Calculated properties

At the r2SCAN molecular dynamics level, the recoil ejection of AlBr from the surface of initially bare Al(111), then modified (added Br: 1.2 per nm²) (kick along the outward normal to the group AlBr as a whole, which has 6 Al-Al bonds to the surface and whose Al lies 2.37 Å below the highest atom, 0.83 nm² cell at 0 K, one trajectory after a recoil of 2.963 eV) shows a potential energy change at 23.37 fs of 0.11 eV, a potential energy change at 46.72 fs of 0.44 eV, a potential energy change at 70.09 fs of 0.98 eV, a potential energy change at 101.26 fs of 1.73 eV, a potential energy change at 144.11 fs of 2.13 eV and a potential energy change at 202.55 fs of 2.52 eV.
According to r2SCAN molecular dynamics, the recoil ejection of O from the surface of adsorbate-free monoclinic ZrO₂(001) surface after reconstruction (single recoil event of 10.22 eV, outermost O knocked outward at 0° to the surface normal, 2 O-Zr bonds to the substrate, 1.07 nm² supercell at 0 K) has a potential energy change at 4.99 fs of 1.73 eV, a potential energy change at 10.82 fs of 4.81 eV, a potential energy change at 16.99 fs of 6.60 eV, a potential energy change at 26.04 fs of 7.73 eV, a potential energy change at 37.22 fs of 8.50 eV and a potential energy change at 50.97 fs of 9.00 eV.
According to r2SCAN molecular dynamics, the recoil ejection of Ga(OH2) from the surface of HCl-dosed clean amorphous InGaZnO₄, 12.0 HCl/nm² (single 20.41 eV recoil event, entire Ga(OH₂) fragment knocked perpendicularly away from the surface, initially held by 4 Ga–O bonds with its Ga atom 6.90 Å lower than the highest atom, lateral cell area 1.16 nm², 0 K) (remark: may be off, as the trajectory didn't conserve energy well; a learned potential made the glass) has a potential energy change at 8 fs of 1.96 eV, a potential energy change at 16.69 fs of 4.73 eV, a potential energy change at 25.59 fs of 5.91 eV, a potential energy change at 36.77 fs of 7.08 eV, a potential energy change at 50.63 fs of 7.63 eV and a potential energy change at 63.56 fs of 9.13 eV.
According to r2SCAN molecular dynamics, one impact of a neutral 50 eV Ar atom on rearranged form of amorphous Si3N4 with F and NH (incident at 75° from the normal, on a line that passes 0.80 Å from H 0.7 Å above the top and 1.53 Å from N at the top, slab at 0 K, depths below the host's highest atom, negative above it) (remark: one trajectory, not a mean; a learned potential made the glass) has a potential energy change at 27.3 fs of 6.01 eV, a potential energy change at 31.9 fs of 3.58 eV, a potential energy change at 41.2 fs of 3.88 eV, a potential energy change at 54.8 fs of 13.04 eV, a potential energy change at 67.2 fs of 6.47 eV and a potential energy change at 78.4 fs of 7.68 eV.
According to r2SCAN molecular dynamics, one impact of a neutral 50 eV Ar atom on Si(100)-(2×1), with one Br on each dimer atom (incident at 55° from the normal, on a line that passes 1.80 Å from Br 2.1 Å above the top and 1.84 Å from Br 2.1 Å above the top, slab at 0 K, depths below the host's highest atom, negative above it) (remark: one trajectory, not a mean) has a potential energy change at 26 fs of 3.14 eV, a potential energy change at 30.4 fs of 6.95 eV, a potential energy change at 77.1 fs of 4.72 eV, a potential energy change at 104.2 fs of 22.37 eV, a potential energy change at 133.9 fs of 16.30 eV and a potential energy change at 224.8 fs of 25.49 eV.
According to r2SCAN molecular dynamics, the recoil ejection of N from the surface of bare GaN(10-10) (kick along the outward normal to the N atom, which has 4 N-Ga bonds to the surface and lies 0.91 Å below the highest atom, 0.99 nm² cell at 0 K, one trajectory after a recoil of 9.16 eV) has a potential energy change at 55.15 fs of 7.61 eV, a potential energy change at 74.76 fs of 8.01 eV and a potential energy change at 97.22 fs of 8.40 eV.
At the r2SCAN molecular dynamics level, one impact of a neutral 25 eV H atom on single-layer WSe₂ nanosheet (normal-incidence trajectory aimed 0.1 Å off the highest W, 1.84 Å from one top-layer Se and 1.87 Å from another, slab at 0 K, depths from the highest host atom, positive downward) (remark: one trajectory, not a mean) shows a potential energy change at 51.7 fs of 0.31 eV.
At the r2SCAN molecular dynamics level, one impact of a neutral 25 eV Ne atom on single-layer MoS₂ nanosheet (normal-incidence trajectory aimed 0.1 Å off the highest Mo, 1.77 Å from one top-layer S and 1.80 Å from another, slab at 0 K, depths from the highest host atom, positive downward) (remark: one trajectory, not a mean) shows a potential energy change at 0.8 fs of 0.00 eV, a potential energy change at 5 fs of 0.23 eV, a potential energy change at 9.3 fs of 1.66 eV, a potential energy change at 13.8 fs of 6.21 eV, a potential energy change at 19.2 fs of 13.32 eV and a potential energy change at 24.5 fs of 18.93 eV.
According to r2SCAN molecular dynamics, one impact of a neutral 50 eV Ar atom on clean (100) surface of MgO (impinging along the normal 0.1 Å from the top atom (O), path 0.09 Å from O at the top and 0.10 Å from Mg sunk 2.1 Å below the top, 0 K substrate, depth positive below the host's top atom, negative above) (remark: one trajectory, not a mean) has a potential energy change at 0.8 fs of -0.03 eV, a potential energy change at 5 fs of 0.09 eV, a potential energy change at 9.2 fs of 1.26 eV, a potential energy change at 13.5 fs of 8.00 eV, a potential energy change at 18.6 fs of 17.80 eV and a potential energy change at 27.3 fs of 22.41 eV.
At the r2SCAN molecular dynamics level, the recoil ejection of O from the surface of bare (010) surface of β-Ga₂O₃ in a reconstructed form (O recoil of 9.368 eV, one trajectory, polar 50° from the outward normal, azimuth random among open directions, O outermost with 2 bonds to surface Ga atoms, 1.37 nm² cell, 0 K) shows a potential energy change at 7.97 fs of 2.04 eV, a potential energy change at 17.2 fs of 3.74 eV, a potential energy change at 27.83 fs of 4.98 eV, a potential energy change at 43.35 fs of 5.94 eV and a potential energy change at 66.94 fs of 6.66 eV.
At the r2SCAN molecular dynamics level, the recoil ejection of MoCl from the surface of initially clean Mo(110) with 7.2 Cl atoms added per nm² (MoCl kicked as a unit along the outward surface normal, shared ligands included, bound by 10 Mo-Mo, 1 Mo-Cl and 2 Cl-Mo bonds, Mo 1.90 Å below the topmost atom, 0.84 nm² supercell, T = 0 K, one 10.42 eV recoil trajectory) shows a potential energy change at 14.59 fs of 1.32 eV, a potential energy change at 30 fs of 3.19 eV, a potential energy change at 44.56 fs of 3.79 eV, a potential energy change at 67.12 fs of 5.25 eV, a potential energy change at 88.94 fs of 6.34 eV and a potential energy change at 115.12 fs of 7.37 eV.
At the r2SCAN molecular dynamics level, the recoil ejection of SiCl from the surface of H-capped Si₀.₅Ge₀.₅(100)-(2×1) surface (one H per dimer atom) in which 0.8 H per nm² have been exchanged for Cl (single 8.045 eV recoil event, entire SiCl fragment knocked perpendicularly away from the surface, initially held by 3 Si–Ge bonds with its Si atom 1.94 Å lower than the highest atom, lateral cell area 1.22 nm², 0 K) shows a potential energy change at 128.96 fs of 6.34 eV and a potential energy change at 164.16 fs of 6.33 eV.